Compound	Space group	Case	Theory	Remark	Result
In6S7	P21/m	In vacancy, site 2e at 0.47 0.25 0.78	HSE06	-	transition level above valence band (+3/+1) 0.12 eV; transition level below conduction band (+3/+1) 0.69 eV; transition level above valence band (+1/-1) 0.13 eV; transition level below conduction band (+1/-1) 0.67 eV
AuBaFS	Cmme	Ba-on-Au antisite, growth conditions giving the lowest defect formation energy	r²SCAN with HSE06 band edges	further charges may be stable	formation energy with Fermi level in mid gap 2.46 eV
AsSb	R3m	-	optB88-vdW	-	formation energy -0.01 eV per atom
GeMg6O8	Fm-3m	interstitial O, growth conditions giving the lowest defect formation energy	r²SCAN with HSE06 band edges	-	formation energy with Fermi level at valence band top (charge +2) 0.81 eV